Simulation summary

Pb5SnTe6 (P-3m1) by r2SCAN meta-GGA (remark: doubtful) => harmonic mean of the directional hole effective masses 0.125 m₀
NaAgGa2O4 (sodium silver gallium oxide) (R-3m), superlattice period 1 + 1 by DFT (PBEsol) (remark: doubtful: the gap is so narrow that the bands may be inverted) => harmonic mean of the directional hole effective masses 2.553 m₀
AgCuB2S4 (I-4) by TASK => harmonic mean of the directional hole effective masses 0.950 m₀
TePI (P3m1) by DFT-LDA => harmonic mean of the directional hole effective masses 0.343 m₀, Voigt–Reuss–Hill shear modulus 20.17 GPa, Hill Young's modulus EH 50.00 GPa, C11 87.61 GPa, C12 21.81 GPa
In4CdP4S (R3m) by DFT (PBEsol) => harmonic mean of the directional hole effective masses 0.138 m₀, Voigt–Reuss–Hill shear modulus 29.11 GPa, Hill Young's modulus EH 76.03 GPa, C11 111.7 GPa, C12 45.50 GPa
SiGeC3 (Cm) by HSE12 => harmonic mean of the directional hole effective masses 0.338 m₀, maximum zone-centre phonon frequency ω_max of the modelled cell 999.0 1/cm
AlGaIn2Sb3P (Cm) by r2SCAN+D3(BJ) (remark: doubtful: the gap is so narrow that the bands may be inverted) => harmonic mean of the directional hole effective masses 0.091 m₀
AlIn3As3Sb (Pm) by mBJ => harmonic mean of the directional hole effective masses 0.131 m₀
BaCu2HfTe4 (barium copper hafnium telluride) (I222) by r2SCAN meta-GGA => harmonic mean of the directional hole effective masses 0.550 m₀
InScSSe (R3m) by mTASK => harmonic mean of the directional hole effective masses 0.273 m₀
Ba2CaSb2 (barium calcium antimonide) (P-3m1) by r2SCAN meta-GGA => harmonic mean of the directional hole effective masses 0.338 m₀
PbAg2S2 (lead silver sulfide) (P-3m1) by r2SCAN meta-GGA => harmonic mean of the directional hole effective masses 0.897 m₀
Ga2Al3P3Se3 (Pmm2) by r2SCAN meta-GGA => harmonic mean of the directional hole effective masses 0.809 m₀, maximum zone-centre phonon frequency ω_max of the modelled cell 452.4 1/cm, energy of mixing ΔE_mix (reference states: Ga5P3Se3 and Al5P3Se3, both in space group Pmm2) -8.620 meV per atom
Ca3MgSe4 (calcium magnesium selenide) (Imm2) by DFT-LDA => harmonic mean of the directional hole effective masses 0.360 m₀
BaCd2Pb3S6 (barium cadmium lead sulfide) (C2/m) by r2SCAN meta-GGA (remark: doubtful) => harmonic mean of the directional hole effective masses 0.549 m₀
LuSr2AsO6 (Fm-3m) by DFT (PBEsol) (remark: doubtful) => harmonic mean of the directional hole effective masses 1.478 m₀
In2LaSbTe6 (Pm) by r2SCAN meta-GGA => harmonic mean of the directional hole effective masses 0.551 m₀
Be3Hg2ZnS6 (beryllium mercury zinc sulfide) (P3m1) by DFT (PBEsol) => harmonic mean of the directional hole effective masses 0.441 m₀, Voigt–Reuss–Hill shear modulus 29.87 GPa, Hill Young's modulus EH 79.09 GPa, C11 106.9 GPa, C12 48.09 GPa
SnThK2Se2S2 (P2/m) by DFT (PBEsol) (remark: doubtful) => harmonic mean of the directional hole effective masses 0.477 m₀
LuInV2O8 (lutetium indium vanadium oxide) (I-4m2) by DFT (PBEsol) => harmonic mean of the directional hole effective masses 4.912 m₀, maximum zone-centre phonon frequency ω_max of the modelled cell 917.1 1/cm
Ag4Rb2Fr2TeSe3 (Cm) by r2SCAN meta-GGA => harmonic mean of the directional hole effective masses 0.191 m₀, maximum zone-centre phonon frequency ω_max of the modelled cell 169.2 1/cm, energy of mixing ΔE_mix (reference states: FrRbAg2Te2 and FrRbAg2Se2, both in space group P-3m1) 6.509 meV per atom
K2Lu4TaNbO12 (Cm) by r2SCAN meta-GGA (remark: doubtful) => harmonic mean of the directional hole effective masses 1.997 m₀
Ba3SiSe2S2O (Cm) by DFT (PBEsol) (remark: doubtful) => harmonic mean of the directional hole effective masses 0.674 m₀
TaAsO5 (P4/n) by rMS-RPBEl (remark: doubtful) => harmonic mean of the directional hole effective masses 2.729 m₀
ThOHF (R-3m) by r2SCAN+D4 => harmonic mean of the directional hole effective masses 1.225 m₀
BaMgBiH (barium magnesium bismuth hydride) (P3m1) by r2SCAN meta-GGA => harmonic mean of the directional hole effective masses 0.591 m₀
HfV3S6 (hafnium vanadium sulfide) (R-3) by r2SCAN-L => harmonic mean of the directional hole effective masses 2.241 m₀
CaMgRb2I6 (calcium magnesium rubidium iodide) (Pm) by mBJ (remark: doubtful) => harmonic mean of the directional hole effective masses 1.826 m₀
CdAlInS4 (I-4) by TPSS => harmonic mean of the directional hole effective masses 0.850 m₀
Rb2PbCl6 (P-3m1) by mBEEF (remark: doubtful) => harmonic mean of the directional hole effective masses 2.602 m₀
SnPb2SSe2 (P-3m1) by mBJ (remark: doubtful) => harmonic mean of the directional hole effective masses 0.138 m₀
BaMg4O5 (barium magnesium oxide) (C2/m) by r2SCAN+D4 => harmonic mean of the directional hole effective masses 1.057 m₀